{"compound": "diamond cubic Si", "space_group": "Fd-3m", "system": "interstitial Re, charge -1, spin 1, about Td symmetry, nucleus: Si with 4 Si at 2.31 to 2.39 Å and 1 Re at 2.46 Å, 2.46 Å from the atom with the most spin, mean of 4 alike", "method": "PBEsol on HSE06 geometries", "remark": "sensitive to the k-mesh; the isotropic part lacks core polarization", "²⁹Si a_iso [MHz]": -5.55, "anisotropic part b of the silicon-29 hyperfine interaction (where A∥ = a + 2b) [MHz]": 3.57}